DFT results

crystal; space group; case; functional; remark; substitution energy [eV]
triclinic Hg5ZnSeTe5; P1; As_Te (site 4 of 5), 1 in 15; PET-OMat-S (machine-learned potential); -; 0.78
tetragonal intermetallic Mg2Pd8Zn; P4/mmm; Pt_Pd (site 1 of 3), 1 in 32; optPBE-vdW; doubtful: it includes the strain energy of another functional's geometry; -0.16
orthorhombic yttrium scandium nitride YSc6N7; Immm; O_N (site 4 of 4), 1 in 14; MACE-MPA-0 (machine-learned potential); -; -3.38
1T-TiS2; P-3m1; Na_Ti, 1 in 9; r2SCAN+rVV10; -; 5.55
trigonal tantalum silicide TaSi2; P3212; Li_Si, 1 in 18; LDA; doubtful: it includes the strain energy of another functional's geometry; 1.07
monoclinic In2Al5As5Sb2; Cm; Ga_In (site 2 of 2), 1 in 6; r2SCAN; -; -0.11
BaCu2SnSe4; Ama2; Ga substituting for Sn, 1 in 4; PBEsol; -; -0.32
monoclinic Sn4Ge4S3Se5; Pm; Cl_Se (site 4 of 5), 1 in 10; HSE06; doubtful: it includes the strain energy of another functional's geometry; 0.43
Zr3Co4Ge4; C2/m; Zn substituting for Co, 1 in 12; HSE06; -; -0.13
monoclinic cesium cadmium indium phosphide CsCdInP2; C2/m; Si_P (3-fold site), 1 in 12; r2SCAN; -; 2.05
tetragonal K2Na2SeTe; P4mm; Rb_Na, 1 in 8; BEEF-vdW; -; 0.71
L12 CrPt3; Pm-3m; Cu substituting for Pt, 1 in 24; r2SCAN; -; 0.13